HSE06 hybrid DFT predicts that Al3As5BGa (R3m, no. 160) (biaxially strained by +0.75% in the (0001) plane) has a calculated smallest direct gap of 0.908 eV, an energy relative to the unstrained cell of 1.274 meV/atom and a mean in-plane stress, positive in tension of 1.275 GPa.

DFT (PBEsol) gives BeCdP4Si2 (I-4, no. 82) an elastic constant C33 of 139.5 GPa, an elastic constant C44 of 66.29 GPa, a highest zone-centre vibration of the computed cell of 528.1 cm⁻¹, a Poisson's ratio (Hill average) of 0.256, a longitudinal speed of sound in a polycrystal of 6.876 km/s and a transverse speed of sound in a polycrystal of 3.938 km/s.

SCAN predicts that the potassium thallium copper bromide KTlCu2Br4 (I222, no. 23) has a calculated band gap of 2.60 eV.

PBEsol+SOC predicts that cubic Laves phase Co2La has a density of states within about 0.2 eV of the Fermi level of 1.350 states/eV per atom, a largest spin moment on one atom of 0.768 μB and a largest orbital moment on one atom, in size of 0.067 μB.

DFT-LDA gives Ti2MoRu (Fm-3m) a formation energy of -0.41 eV per atom.

HSE06 hybrid DFT predicts that Na3SSe3Ta (Cm, no. 8) has a lowest optical phonon at the zone centre (negative if imaginary) of 40.32 cm⁻¹.

AM05+U gives Cu4MgMnS8Si2 (Pm, no. 6) a mean electron effective mass of 1.05 electron masses.

MS1 gives NiAs-type IrSb a density of states within about 0.2 eV of the Fermi level of 0.450 states/eV per atom and a mean Fermi velocity of 8.141 10⁵ m/s.